Q: What does hybrid DFT (HSE06) give for SrLa2O4 (space group Fd-3m)?
A: The theoretical band-gap energy is 5.14 eV.

Q: What does r2SCAN+rVV10 give for the (010) surface of Y2Cu2Ag (space group Cmmm)?
A: The E_surf is 1.27 J/m2.

Task: estimate the DFT (r2SCAN) result for the (107) surface of Ta3Mo4 (space group I4/mmm).
Answer: E_surf 2.97 J/m2

Q: What does BEEF-vdW, on RPBE's structures give for a (102)-oriented T2-phase Ta5GeB2 surface (slab: large)?
A: The H adsorption energy (BEEF-vdW) is -1.02 eV.

Q: What does r2SCAN+rVV10 give for SbTe2Se6 (space group C2/m)?
A: The E_f is -0.06 eV per atom.

Task: estimate the DFT (r2SCAN) result for VNbSi4 (space group P2, No. 3).
Answer: shear elastic modulus 153 GPa and modulus of elasticity 358 GPa

Q: What does hybrid DFT (HSE06) give for Ag2SeCl6 (space group R-3, No. 148)?
A: The theoretical minimum direct band gap is 3.35 eV.

Task: estimate the the study of a defect in DD-RSH-CAM (with r2SCAN+rVV10's lattice and size correction) result for the Mg interstitial in Ga7Te10 (space group R32, No. 155).
Answer: donor level below the CBM (DD-RSH-CAM) 0.93 eV and depth of the deepest CTL from the closest band edge (DD-RSH-CAM functional) 0.82 eV

Q: What does r2SCAN+U give for Cr2NiO4 (space group Imma, No. 74)?
A: The shear elastic modulus is 65 GPa and the modulus of elasticity is 175 GPa.

Q: What does r2SCAN, against HSE06's band edges give for V on Sn's site in Be2SnGeAs4 (space group I-4)?
A: The acceptor ionization energy ΔEA from the valence band edge is 0.19 eV and the depth of the defect's deepest level from the nearer band edge is 0.19 eV.

Q: What does DFT (r2SCAN) give for Mo2AgTmO8 (space group P2/c, No. 13)?
A: The atomic volume is 12.4 Å³ per atom.

Q: What does DFT (LDA) give for TiGa2 (space group I41/amd)?
A: The shear elastic modulus is 81 GPa and the modulus of elasticity is 201 GPa.

Task: estimate the DFT (LDA) result for a (121)-oriented In2MgS4 surface (space group Imma, No. 74).
Answer: E_surf 0.63 J/m2

Task: estimate the derived from HSE06, and from the study of doping limits (r2SCAN+rVV10, against HSE06's band edges) result for Mg3Te2Se (space group Cc).
Answer: energy span from the hole-doping limit to the electron-doping limit 3.17 eV

Task: estimate the r2SCAN+U result for ZnCu8Sr7O16 (space group Fmm2, No. 42).
Answer: D_calc 5.77 g/cm³

Q: What does DFT (LDA) give for Ir3Y2Si5 (space group Ibam, No. 72)?
A: The D_calc is 9.30 g/cm³, the decomposition energy ΔEd (compound minus competing phases) is -40 meV/atom and the D(EF) is 0.37 per eV per atom.